Simulation summary

An O atom (bonded to 1 In and 2 Ga; 2.72 Å from the defect) at interstitial H (charge -1; as H on metal; nearest metals Ga at 1.5 Å, In at 2.2 Å, Ga at 2.7 Å, Ga at 3.1 Å and Ga at 3.2 Å) in amorphous InGaO_x (In/Ga = 1/5) was studied in HSE06 on r2SCAN geometries (remark: such values missed their lab check; a learned potential made the glass; usually not the lowest form at this charge), where its ¹⁷O C_Q equals -5.46 MHz. Within r²SCAN, an O atom (neighbours Zn at 1.92 Å (which has 4 O), Zn at 1.96 Å (3 O), In at 2.12 Å (5 O), Zn at 2.27 Å (3 O); 2.71 Å from the defect) at interstitial H (charge -1; as H on metal; nearest metals Zn at 1.6 Å, Zn at 1.7 Å, In at 3.0 Å, Zn at 3.0 Å and In at 3.1 Å) in amorphous InZnO_x (In/Zn = 1/3) (remark: such values missed their lab check; a learned potential made the glass; the structure isn't a minimum in HSE06; usually not the lowest form at this charge) is found to have a ¹⁷O C_Q of 3.62 MHz and a quadrupolar asymmetry parameter ηQ of 0.50. An O atom (bonded to 1 In and 3 Zn; 3.49 Å from the defect) at an O vacancy (charge 0; the missing O was bonded to 2 In and 2 Zn; nearest metals In at 1.4 Å, Zn at 1.7 Å, In at 2.6 Å, Zn at 2.7 Å and Zn at 3.0 Å) in amorphous InZnO_x (In/Zn = 1/1) was studied in LAK on r2SCAN geometries (remark: such values missed their lab check; a learned potential made the glass; it may ionize in a larger cell), where its ¹⁷O C_Q equals -3.15 MHz. An O atom (bonded to 3 In; 3.97 Å from the defect) at interstitial H (charge -1; as a hydroxyl; nearest metals In at 2.6 Å, In at 2.7 Å, In at 2.8 Å, In at 2.8 Å and In at 2.9 Å) in amorphous In2O3 was studied in LAK on r2SCAN geometries (remark: such values missed their lab check; a learned potential made the glass; metals trap two of the electrons, and in HSE06 such forms are almost never as stable as charge +1; includes a lasting rearrangement of the glass), where its ¹⁷O C_Q equals 3.94 MHz. Within HSE06 on r2SCAN geometries, an O atom (bonded to 2 In and 2 Zn; 3.43 Å from the defect) at an O vacancy holding two H (charge 0; as two H on metals; the missing O was bonded to 2 In and 1 Zn; nearest metals Zn at 1.8 Å, In at 1.9 Å, In at 2.4 Å, In at 3.1 Å and Zn at 3.6 Å) in amorphous InZnO_x (In/Zn = 1/2) (remark: such values missed their lab check; a learned potential made the glass) is found to have a ¹⁷O C_Q of 1.66 MHz. Within r²SCAN, an O atom (bonded to 2 In, 1 Ga and 1 Zn; 3.69 Å from the defect) at an O vacancy (charge +2; the missing O was bonded to 1 In, 2 Ga and 1 Zn; nearest metals In at 2.1 Å, Zn at 2.3 Å, Ga at 2.4 Å, Ga at 2.4 Å and In at 2.8 Å) in amorphous mixed oxide of indium, gallium and zinc in the atomic proportions 1:3:2 (remark: such values missed their lab check; a learned potential made the glass) is found to have a ¹⁷O C_Q of 3.00 MHz and a quadrupolar asymmetry parameter ηQ of 0.82. Within LAK on r2SCAN geometries, an O atom (bonded to 2 In and 1 Ga at 1.82 to 2.33 Å) in amorphous mixed oxide of indium, gallium and zinc in the atomic proportions 3:1:1 (defect-free quenched configuration #5) (remark: such values missed their lab check; a learned potential made the glass) is found to have a ¹⁷O C_Q of 5.01 MHz. Within r²SCAN, an O atom (bonded to 4 In; 2.73 Å from the defect) at interstitial H (charge -1; as H on metal; nearest metals In at 1.8 Å, In at 2.1 Å, Ga at 2.7 Å, Ga at 2.8 Å and In at 3.2 Å) in amorphous mixed oxide of indium, gallium and zinc in the atomic proportions 2:3:1 (remark: such values missed their lab check; a learned potential made the glass; the structure isn't a minimum in HSE06; usually not the lowest form at this charge; includes a lasting rearrangement of the glass) is found to have a ¹⁷O C_Q of 1.18 MHz and a quadrupolar asymmetry parameter ηQ of 0.81. Within HSE06 on r2SCAN geometries, an O atom (neighbours Ga at 1.82 Å (which has 4 O), Ga at 1.89 Å (5 O), Ga at 1.94 Å (5 O); 3.33 Å from the defect) at interstitial H (charge -1; as H on metal; nearest metals Zn at 1.7 Å, Ga at 1.7 Å, Ga at 2.6 Å, Ga at 2.6 Å and Ga at 3.3 Å) in amorphous GaZnO_x (Ga/Zn = 5/1) (remark: such values missed their lab check; a learned potential made the glass; usually not the lowest form at this charge) is found to have a ¹⁷O C_Q of 4.70 MHz and a quadrupolar asymmetry parameter ηQ of 0.43. Within r2SCAN with semicore states, an O atom (bonded to 2 In and 1 Ga at 1.87 to 2.11 Å) in amorphous InGaO_x (In/Ga = 1/2) (defect-free quenched configuration #8) (remark: such values missed their lab check; a learned potential made the glass) is found to have a ¹⁷O C_Q of 5.42 MHz. Within LAK on r2SCAN geometries, an O atom (bonded to 1 In and 3 Zn; 3.70 Å from the defect) at interstitial H (charge +1; as a hydroxyl; nearest metals Ga at 2.5 Å, Zn at 2.6 Å, In at 3.0 Å, Zn at 3.0 Å and Zn at 3.1 Å) in amorphous In-Ga-Zn oxide (In:Ga:Zn = 1:3:6) (remark: such values missed their lab check; a learned potential made the glass) is found to have a ¹⁷O C_Q of 1.01 MHz. An O atom (bonded to 2 In and 2 Zn; 2.98 Å from the defect) at interstitial H (charge +1; as a hydroxyl; nearest metals Zn at 2.4 Å, Zn at 2.4 Å, Zn at 2.5 Å, Zn at 2.6 Å and Zn at 2.7 Å) in amorphous InZnO_x (In/Zn = 1/5) was studied in HSE06 on r2SCAN geometries (remark: such values missed their lab check; a learned potential made the glass; includes a lasting rearrangement of the glass), where its ¹⁷O C_Q equals -2.36 MHz.